First-principles data

SiO₂ glass, one triplet O2 molecule by transition-state theory on r2SCAN+rVV10 (remark: not checked against measurements; a learned potential made the glass; the search can miss sites where the gas takes an electron or reacts; uncertain by an order of magnitude or more) => log10 of the permeation coefficient in mol/(m·s·Pa) (low-pressure limit, 25 °C, median of 5 cells) -23.9